At the rev-vdW-DF2 level, the reaction Ru(tmm)(CO)3* → Ru(CO)3* + tmm* on Al-terminated RuAl(100) precovered with 6.2 CH3 per nm² (1.61 nm² cell, tmm: trimethylenemethane) (remark: a lower path may have been missed; DFT didn't follow the whole path; the saddle is mainly another motion than the bond's breaking) shows a Ru-C bond length in the transition state (breaking bond) of 3.75 Å, a magnitude of the TS imaginary frequency with the slab atoms held fixed of 63 cm⁻¹, a net Bader charge of the adsorbate at the transition state of -2.70 e and an E_ZPE(TS) − E_ZPE(IS) of -0.10 eV.